Calculated properties

the reaction CH3CH2OH* → CH3CHOH* + H* on Ir(111) by rev-vdW-DF2 (remark: this method missed its lab check) -> barrier height from the adsorbed reactant to the transition state 0.66 eV, apparent activation energy relative to the gas-phase reactant -0.12 eV
OH/t-WSi2(112), Si-terminated surface, 1.24 nm² surface supercell by r2SCAN+rVV10//rev-vdW-DF2 (remark: not checked against measurements) -> average formation energy per adsorbed species at 0.8 per square nanometre, relative to H2O and H2 in the gas phase -1.54 eV, average formation energy per adsorbed species at 2.4 per square nanometre, relative to H2O and H2 in the gas phase -1.50 eV, average formation energy per adsorbed species at 4.8 per square nanometre, relative to H2O and H2 in the gas phase -1.46 eV
monoclinic Ba1 Zn2 (C2/c), r2SCAN-optimized geometry, lattice parameters a > b > c by LAK + Boltzmann transport with a constant relaxation time (remark: the same calculation in r2SCAN missed its lab check on Hall coefficients for a constant mean free path; in the main functional it relaxed into a higher symmetry; the mean Hall coefficient's sign depends on the scattering that is assumed) -> orientationally averaged weak-field ordinary Hall coefficient at 295 K 0.335 ×10⁻¹⁰ m³/C
clean molybdenum (110) surface, reaction [CH2O]* + HfCl4 → Cl* + [CH2O]HfCl3* at a full inhibitor layer of trimethoxy(propyl)silane (bound by Si(nPr)(OMe)3 → SiC5H13O2* + CH2O* + ½ H2; 2.0 per nm²), 1.54 nm² slab cell, gas phase at 10 Pa by transition-state theory on rev-vdW-DF2//r2SCAN+rVV10 (remark: not checked against measurements; the product can fall back, so it assumes a further step that takes 1 s; with estimated vibrations) -> lg(r_net / s⁻¹) per site, competing pathways excluded, T = 150 °C -7.4, lg(r_net / s⁻¹) per site, competing pathways excluded, T = 250 °C -7.7, lg(r_net / s⁻¹) per site, competing pathways excluded, T = 350 °C -8.6
TiCl* dissociation to Ti* + Cl* at the N/Ti-terminated TiN(100) surface by rev-vdW-DF2 (remark: this method missed its lab check) -> barrier height from the adsorbed reactant to the transition state 1.15 eV
gas-phase unimolecular decomposition of the TiCl(NH2)3 cation to the TiCl(NH2)2 cation and neutral NH2 by ωB97M-V//ωB97X-D3(BJ) (remark: not checked against measurements) -> D(0 K) 2.09 eV
polar orthorhombic (Pca21) Hf0.5Zr0.5O2 with Lu on 6.25% of the cation sites and Ta on 6.25% of the cation sites, stress-free, one quasi-random Hf14Zr14Lu2Ta2O64 cell, single domain, axis 1 the long one and 3 along the polarization as counted from fluorite by LDA (remark: not checked against measurements) -> elastic tensor component C11 410 GPa, elastic tensor component C22 402 GPa, elastic tensor component C33 383 GPa, elastic tensor component C23 136 GPa, elastic tensor component C13 131 GPa, elastic tensor component C12 167 GPa
hydroxylated m-ZrO2(-111) slab carrying 4.5 bridging OH per nm², H2 adsorbed on a full inhibitor layer of butylphosphonic acid (bound by BuPO3H2 + OH* → PC4H10O3* + H2O; 4.5 per nm²), 1.33 nm² slab cell, gas phase at 10 Pa by transition-state theory on r2SCAN+rVV10 (remark: this method missed its lab check on layers' densities and losses; the reference surface relaxed to a lower form) -> log10(θ) at adsorption-desorption equilibrium for the intact molecule, 250 °C, reactions ignored -6.7
amorphous InGaZnO4 cooled from the melt at 270 K/ps, In atom (with a share of the trapped electrons; neighbours O at 2.17, 2.23, 2.35 and 2.37 Å; nearest metal Ga at 2.71 Å; 1.99 Å from the defect) at an O vacancy (charge 0; the missing O was bonded to 1 In and 2 Ga; nearest metals Ga at 1.7 Å, In at 2.0 Å, Ga at 2.1 Å, Ga at 3.0 Å and Zn at 3.3 Å) by r2SCAN (remark: not checked against measurements; a learned potential made the glass; with the core hole its sign may differ) -> initial-state ΔBE(In 1s) vs. the In mean in the defect-free film 0.58 eV, In 1s BE shift (initial state only, same atom, defective minus pristine) -0.02 eV
amorphous InGaZnO_x (In/Ga/Zn molar ratio 4/2/3), O atom (neighbours Ga at 1.86 Å (which has 4 O), Ga at 1.94 Å (6 O), Zn at 1.98 Å (4 O), In at 2.40 Å (6 O); 3.49 Å from the defect) at interstitial H (charge -1; as H on metal; nearest metals Zn at 1.7 Å, In at 2.0 Å, Ga at 2.5 Å, Zn at 3.0 Å and In at 3.1 Å) by r2SCAN ΔSCF (remark: not checked against measurements; a learned potential made the glass; usually not the lowest form at this charge; includes a lasting rearrangement of the glass; without the cell's charged background, about 0.2 eV higher per unit of positive charge) -> EB(O 1s) − ⟨EB(O 1s, defect-free film)⟩ 0.36 eV
C2F + F⁻ channel of DEA to gaseous C2F2, parent molecule: difluoroacetylene by r2SCAN-D4//ωB97X-D3(BJ) (remark: not checked against measurements) -> thermochemical onset at 0 K 1.92 eV
amorphous SiO2 sandwiched between Mo(110) electrodes with 1.8 additional O atoms/nm², O atom (bonded to 2 Si at 1.62 to 1.66 Å with an angle of 123°; 3.6 Å into the amorphous SiO2 from the electrode's outer plane) in a stack by LAK ΔSCF on r2SCAN geometries (remark: atoms' shifts narrowly missed their lab check; one small model of the interface; the stack has a lower, rebuilt form; the oxide's binding energies are probably too high) -> O 1s binding energy relative to the Fermi level, calibrated to one measured line 531.95 eV
single gas-phase pair of neutral O and Se atoms, lowest-energy electronic solution found, vs. two non-interacting atoms by scalar-relativistic r2SCAN (remark: not checked against measurements) -> interaction energy ΔE_int at 1 Å 34.10 eV, interaction energy ΔE_int at 1.1 Å 16.27 eV, interaction energy ΔE_int at 1.2 Å 5.995 eV, interaction energy ΔE_int at 1.3 Å 0.243 eV, interaction energy ΔE_int at 1.4 Å -2.816 eV, interaction energy ΔE_int at 1.5 Å -4.279 eV
reaction AlCpI* → AlI* + (Cp)* on Al/Co-terminated CoAl(110) by harmonic transition-state theory on r2SCAN+rVV10//rev-vdW-DF2 (remark: the same calculation in rev-vdW-DF2 missed its lab check on barriers; the energy of spin polarization is rev-vdW-DF2's; the program warned about an electronic state; the slab's lower magnetic state isn't used) -> log10 of the rate constant of the forward reaction in s⁻¹ at 200 °C 6.5, log10 of the rate constant of the forward reaction in s⁻¹ at 300 °C 7.7, log10 of the rate constant of the forward reaction in s⁻¹ at 400 °C 8.5, log10(k_rev/s⁻¹) at 300 °C, per site at unit coverages 9.6
dimer-reconstructed Si(100)-(2×1) surface with each dimer atom capped by one H, etch step (*Ge)(*Si)(*SiH)SiF + HF(g) → (*Ge)(*Si)SiF2 + *SiH2 (HF breaking the Si-Si dimer bond; Ge in place of one of the site's Si neighbours), surface unit cell of 1.18 nm² by ωB97M-V//r2SCAN+rVV10 with a CCSD(T) cluster correction (remark: not checked against measurements) -> adsorption energy before reaction (negative if bound) -0.35 eV, energy of the product relative to the separated reactants -1.57 eV
4-atom Ni cluster on the Ru(0001) surface, minimum-energy configuration found, non-reacted with the surface by RPBE (remark: the same calculation in r2SCAN+rVV10 missed its lab check) -> per-atom dissociation energy of the supported cluster into isolated adatoms 0.22 eV, dissociation energy for loss of one atom as an isolated adatom 0.28 eV, formation energy per atom relative to the bulk metal 0.31 eV, per-atom atomisation energy of the adsorbed cluster into gas-phase atoms, leaving the clean slab 3.82 eV, energy to split into supported clusters of 2 and 2 atoms 0.55 eV
Sn-alloyed BaTiO3 perovskite with 5 Sn on the Ti sublattice per 8 formula units, one quasi-random cell, stress-free, space group Amm2, pseudocubic axes a ≤ b ≤ c, single domain at 0 K and fixed strain by LDA (remark: not checked against measurements) -> εr along a between E = −1 and +1 MV/cm 27.9, induced dipole moment per unit volume along a at 1 MV/cm 2.38 μC/cm², energy stored per unit volume at 1 MV/cm in the a direction 1.19 J/cm³
interstitial molecular H2 in amorphous indium gallium oxide (In:Ga = 1:2), EF at the CBM, relative to H2 gas by DD-PBE0 (remark: a learned potential made the glass; not checked against measurements) -> site-to-site standard deviation of the formation energy E_f of undissociated H2 beside voids (charge 0) 0.11 eV
the gas-phase ligand exchange Si(CH3)4 + Zn(C2H5)2 → Si(CH2CH3)(CH3)3 + Zn(C2H5)(CH3) by ωB97M-V//ωB97X-D3(BJ) (remark: not checked against measurements) -> 298 K reaction enthalpy -9.8 kJ mol⁻¹, reaction Gibbs free energy (T = 100 °C, p = 1 bar) -18.3 kJ mol⁻¹, reaction Gibbs free energy (T = 200 °C, p = 1 bar) -20.4 kJ mol⁻¹, reaction Gibbs free energy (T = 300 °C, p = 1 bar) -22.4 kJ mol⁻¹, reaction Gibbs free energy (T = 400 °C, p = 1 bar) -24.4 kJ mol⁻¹
β-silicon nitride (P6_3/m), Mg-on-Si substitution, charge 0, Cs symmetry, local vibrational mode: the 2nd highest of 6, mostly of atoms other than the defect's Mg by HSE06 at r2SCAN's lattice (remark: may lie within the host's longitudinal optical band) -> vibrational frequency in the harmonic approximation 1186 cm⁻¹
gaseous W(SiH3)(OH)F4 by ωB97X-D3(BJ) -> total dipole moment 3.04 D
amorphous In-Ga mixed oxide with a molar In-to-Ga ratio of 3:1, O atom (bonded to 2 In and 1 Ga; to 3 In and 1 Ga without the defect; 1.79 Å from the defect) at an O vacancy (charge +2; the missing O was bonded to 3 In; nearest metals In at 2.3 Å, In at 2.5 Å, In at 2.6 Å, In at 2.6 Å and Ga at 3.5 Å) by HSE06 on r2SCAN geometries (remark: such values missed their lab check; a learned potential made the glass) -> nuclear quadrupole coupling constant C_Q of ¹⁷O 6.39 MHz
La in place of Hf paired with a vacancy of O at the head-to-tail 90° domain wall on (011) in polar orthorhombic (Pca21) HfO2, a twin that exchanges b and c, by the operation (a,c,b), charge +1, defect at (0.5, 0, 0.5) and (0.25, -0.25, 0.75) of the non-polar parent's cell, 3-fold O site, one defect per 74 Å² of wall by LDA on r2SCAN+rVV10 geometries (remark: not checked against measurements; the periodic cell distorts the wall's potential step; the wall slides freely from some places; uncorrected for its images' field, which can attract the wall) -> binding energy of the defect to the domain wall, positive for attraction 0.882 eV
a proton bound to N at the 180° domain wall on (10-10) in wurtzite GaN, the zigzag inversion boundary IDB*, charge +1, one defect per 99 Å² of wall, wall moving held flat by r2SCAN on r2SCAN+rVV10 geometries (remark: not checked against measurements; uncorrected for its images' field, which can attract the wall) -> barrier to the wall stepping through the defect in the more favourable direction 2.711 eV, energy barrier for the domain wall to step through the defect in the harder direction 3.393 eV, maximum cumulative energy rise as the domain wall passes the defect, easier direction 4.028 eV, Ea for domain-wall motion past the defect (overall, hard direction) 4.121 eV
Si4O5N2 (amorphous), reaction Si-N + NH3 → Si-NH2 + H-N of one molecule with one Si-N bond, single representative site, d(Si–N) = 1.76 Å, attacked Si coordination: 3 O + 1 N, leaving N coordination: 3 Si, ∠Si–N–Si = 111° and 119° to the breaking bond by r2SCAN+rVV10 (remark: barely checked against measurements; a learned potential made the glass; probably about 0.2 eV too low, to judge by coupled cluster on molecules; a higher saddle may lie on the way) -> TS energy (relative to the isolated molecule and bare glass) 2.49 eV, activation energy Ea from the lowest-energy pre-reaction state at the bond 2.58 eV
tetragonal polymorph of ZrO2 (P42/nmc) with silicon replacing 6.25% of the host cations, in-plane cell vectors of the polar phase's (001) plane scaled by -2% biaxial strain, own orientation of lowest energy, one special quasi-random Zr30Si2O64 cell by r2SCAN (remark: the same calculation in r2SCAN+rVV10 missed its lab check) -> energy relative to the polar orthorhombic Pca2_1 film -45.7 meV per formula unit
gaseous PtBr2⁺, cation of: platinum dibromide by ωB97M-V//ωB97X-D3(BJ) (remark: a ground state's spin is unsure) -> spin multiplicity of the lowest electronic state 2
*Mo(OH)Cl4 → *MoCl4 + *OH on the Si-terminated (112) facet of tetragonal-phase MoSi2 by r2SCAN+rVV10//rev-vdW-DF2 (remark: this method puts whole depositions too far uphill) -> energy of reaction with all species adsorbed separately -0.34 eV
vacuum-separated Hf0.5Zr0.5O2 (210) slab containing 12 cation planes and constructed from the antipolar orthorhombic structure (space group Pbca), pristine surface, alternating planes of hafnium and zirconium, indexed using lattice parameters 10.0, 5.2 and 5.1 Å by r2SCAN+rVV10 (remark: not checked against measurements) -> surface energy γ (mean of both faces) 2.0 J/m2, energy above the bulk monoclinic (P21/c) polymorph 397.5 meV per cation, total energy of the corresponding bulk phase relative to the bulk m-phase (P21/c) 22.0 meV per cation, absolute electrostatic potential energy difference between the vacuum regions on either side of the slab 0.19 eV
dissociation of adsorbed CHC into adsorbed C2 and H on the Hf/N-terminated HfN(100) surface by RPBE//rev-vdW-DF2 (remark: not checked against measurements; the program warned about an electronic state) -> energy of reaction with all species adsorbed separately 0.31 eV
bare m-WO3(001) surface, ordered monolayer of the phosphonic acid C6H7O3P (R-PO(OH)2 → RPO3H* + H*, R = phenyl, H* on a surface anion), grafting density 3.69 molecules/nm², 2 per simulation cell by optB88-vdW on rev-vdW-DF2 geometries (remark: this kind of calculation missed its lab check; such changes were mostly too negative; protons moved, so the layer isn't quite the equation's product) -> ΔΦ (vacuum level shift, no band bending) -2.17 eV
the third intermediate in the aqueous cleavage of the Si-O bond of SiF3-OSi(OH)2F (a cluster model of SiO2) by OH⁻, 3 further explicit waters, etchant at 1 mol/L, associative path; at this point: adduct by ωB97M-V/SMD//B3LYP-D4 -> Wiberg bond index of the Si–O bond to the leaving group 0.55, partial charge on the central Si from IAO population analysis 1.94 e, q_IAO(leaving O) -1.04 e